Simulation summary

With DFT (r2SCAN), we obtain for Ti6C2O in P42/mnm a reflectance at 450 nm of 47 %, a reflectance at 550 nm of 47 %, a reflectance at 633 nm of 47 % and a reflectance at 650 nm of 47 %.
Calculations on Cu11As3 in Amm2, no. 38 with DFT (r2SCAN) yield a reflectance at 450 nm of 56 %, a reflectance at 550 nm of 60 %, a reflectance at 633 nm of 60 % and a reflectance at 650 nm of 60 %.
Calculations on Hf3Zr2Mn in Cmmm, no. 65 with DFT (r2SCAN) yield a reflectance at 450 nm of 56 %, a reflectance at 550 nm of 54 %, a reflectance at 633 nm of 55 % and a reflectance at 650 nm of 55 %.
Calculations on Cs2MgInSb2 in Ibam, no. 72 with r2SCAN+rVV10 yield a reflectance at 450 nm of 32 %, a reflectance at 550 nm of 34 %, a reflectance at 633 nm of 38 % and a reflectance at 650 nm of 37 %.
Calculations on Ba2Ni4Ga3Si in P-4m2 with DFT (r2SCAN) yield a reflectance at 450 nm of 44 %, a reflectance at 550 nm of 52 %, a reflectance at 633 nm of 60 % and a reflectance at 650 nm of 61 %.
With DFT (r2SCAN), we obtain for HfZrNiP in P21/m a reflectance at 450 nm of 43 %, a reflectance at 550 nm of 43 %, a reflectance at 633 nm of 45 % and a reflectance at 650 nm of 46 %.
Calculations on Ag2AuF in P4/mmm, no. 123 with DFT (r2SCAN) yield a reflectance at 450 nm of 33 %, a reflectance at 550 nm of 60 %, a reflectance at 633 nm of 69 % and a reflectance at 650 nm of 69 %.
With DFT (r2SCAN), we obtain for Cu7Ag in C2/m, no. 12 a reflectance at 450 nm of 57 %, a reflectance at 550 nm of 66 %, a reflectance at 633 nm of 72 % and a reflectance at 650 nm of 75 %.
Calculations on MnFeAl in I4mm, no. 107 with DFT (r2SCAN) yield a reflectance at 450 nm of 46 %, a reflectance at 550 nm of 49 %, a reflectance at 633 nm of 53 % and a reflectance at 650 nm of 53 %.
Calculations on germanium phosphide in R-3m, no. 166 with r2SCAN+rVV10 yield a reflectance at 450 nm of 40 %, a reflectance at 550 nm of 37 %, a reflectance at 633 nm of 36 % and a reflectance at 650 nm of 36 %.
Calculations on Zr6Sn2Si in P-62m, no. 189 with DFT (r2SCAN) yield a reflectance at 450 nm of 41 %, a reflectance at 550 nm of 44 %, a reflectance at 633 nm of 58 % and a reflectance at 650 nm of 59 %.
With DFT (r2SCAN), we obtain for CaCoNiB2 in I-4m2, no. 119 a reflectance at 450 nm of 37 %, a reflectance at 550 nm of 49 %, a reflectance at 633 nm of 49 % and a reflectance at 650 nm of 51 %.
Calculations on Nb2NiS5 in Cmcm, no. 63 with r2SCAN+rVV10 yield a reflectance at 450 nm of 40 %, a reflectance at 550 nm of 40 %, a reflectance at 633 nm of 43 % and a reflectance at 650 nm of 43 %.
With DFT (r2SCAN), we obtain for ScNb2Ga2 in P4/mbm a reflectance at 450 nm of 45 %, a reflectance at 550 nm of 45 %, a reflectance at 633 nm of 46 % and a reflectance at 650 nm of 47 %.
With r2SCAN+rVV10, we obtain for Pt3AuBi8 in R-3, no. 148 a reflectance at 450 nm of 65 %, a reflectance at 550 nm of 66 %, a reflectance at 633 nm of 63 % and a reflectance at 650 nm of 63 %.
Calculations on ZrMoAl6 in P4/mmm, no. 123 with DFT (r2SCAN) yield a reflectance at 450 nm of 54 %, a reflectance at 550 nm of 48 %, a reflectance at 633 nm of 52 % and a reflectance at 650 nm of 53 %.